crystal, functional, interface energy E_int [J m⁻²]
Lu₅Si₃/GaN(0001) interface, DFT-r2SCAN, -0.60
Ti/H-terminated diamond(001) interface, DFT-r2SCAN, 2.32
Yb₃Si₅/InAlAs₂(110) interface, DFT-r2SCAN, -0.27
Mg₂La/Si(111) interface, DFT-r2SCAN, -0.24
NbN/4H-SiC(0001̄) interface, DFT-r2SCAN, 0.25
Y₃Si₅/AlGaN₂(0001̄) interface, DFT-r2SCAN, 0.37
Yb₃Ge₅/InGaAs₂(001) interface, DFT-r2SCAN, -0.17
Pd₂Si/ZnO(0001̄) interface, DFT-r2SCAN, 0.81
Ga/F-terminated diamond(001) interface, DFT-r2SCAN, -3.35
NbN on AlN(000-1), DFT-r2SCAN, 0.59
Hf₅Si₃/InGaAs₂(001) interface, DFT-r2SCAN, 0.27
Yb on O-terminated diamond(001), DFT-r2SCAN, -6.46
Ru on InAlAs2(001), DFT-r2SCAN, 0.98
CuSe₂/β-Ga₂O₃(001) interface, DFT-r2SCAN, 1.37
Yb₃Si₅/AlP(110) interface, DFT-r2SCAN, 0.26
RhTe₂/3C-SiC(001) interface, DFT-r2SCAN, 1.55